Simulation summary

short-circuited SrRuO3/BaTiO3/SrRuO3 (001) capacitor with a tetragonal P4mm film and RuO2-terminated electrodes, 17 cation planes thick, ending in BaO, cubic perovskite SrRuO3 strained to fit the film, abrupt single-domain model, with Pb in place of all the outermost cations at its top interface, polarized away from the top interface by TASK on r2SCAN+rVV10 geometries (remark: not checked against measurements; a band edge is near the Fermi level in r2SCAN+rVV10, so carriers may spill into the film; sensitive to spin in the reference capacitor) => change in conduction band offset at the top electrode relative to the stoichiometric interface -0.14 eV
orthorhombic (Pca2_1) Hf0.5Zr0.5O2(001) ferroelectric capacitor with Mo(110) electrodes at zero bias, 8 cation planes thick, ordered alloy, bcc Mo strained to fit the film, abrupt single-domain model, polarization counted from cubic fluorite, with 1/2 O added and 1/2 H added for each outermost cation at its top interface, polarized away from the top interface by r2SCAN+rVV10 (remark: not checked against measurements) => change in conduction band offset at the top electrode relative to the stoichiometric interface 0.19 eV
orthorhombic (Pca2_1) Hf0.5Zr0.5O2(001) ferroelectric capacitor with W(110) electrodes at zero bias, abrupt single-domain model, ordered alloy of 8 cation layers, bcc W coherently strained to the film, cubic fluorite as the polarization reference, full La substitution of the terminal cations and 1/2 O vacancies per terminal cation at the top interface, polarized downward by r2SCAN+rVV10 (remark: not checked against measurements) => change in conduction band offset at the top electrode relative to the stoichiometric interface 0.64 eV
short-circuited SrRuO3/PbTiO3/SrRuO3 (001) capacitor with a tetragonal P4mm film and RuO2-terminated electrodes, 17 cation planes thick, ending in PbO, cubic perovskite SrRuO3 strained to fit the film, abrupt single-domain model, with Ba in place of all the outermost cations at its top interface, polarized away from the top interface by LDA on r2SCAN+rVV10 geometries (remark: not checked against measurements; sensitive to spin; a band edge is near the Fermi level in r2SCAN+rVV10, so carriers may spill into the film; a band edge is near the Fermi level in r2SCAN+rVV10, so carriers may spill into the film in the reference capacitor) => change in conduction band offset at the top electrode relative to the stoichiometric interface 0.21 eV